r²SCAN gives WAgO4 (space group P2/c, #13) an electron mass 6° off the ab-plane normal of 1.7 mₑ, an effective electron mass at 6° to the a direction of 3.3 mₑ and an electron effective mass m_e* along the b direction of 5.8 mₑ.
r²SCAN gives Y4RhAg3 (space group P4/mmm) a worst-axis ρ_0λ of 13.8 ×10⁻¹⁶ Ω m².
r²SCAN predicts that La2Pd3CuSn4 (space group P-4m2) has a mean Bader charge on lanthanum atoms of 1.59 e, a mean Bader charge on palladium atoms of -0.99 e, a mean Bader charge on copper atoms of -0.32 e and a mean Bader charge on tin atoms of 0.03 e.
r²SCAN predicts that Ga2Ag4Ca3 (space group C2/m, #12) has a lightness in the CIE L*a*b* color space of 86, a CIE a* of -2, a CIELAB b* of -2 and a CIELAB chroma of 3.
r²SCAN gives NiCr4V5 (space group P4/mmm, #123) a Ni magnetic moment of -0.39 μ_B.
r²SCAN predicts that GaIrNiCo (space group F-43m, #216) has a reflectance trough wavelength of 470 nm and a reflectivity at the bottom of the spectral dip of 41 %.
r2SCAN+rVV10 gives Rb2TiSeS2 (space group P-1) a m_e* of 18.00 mₑ.
r²SCAN predicts that In3ZnBa2 (space group Cm, #8) has a bulk modulus B_0 of 34 GPa.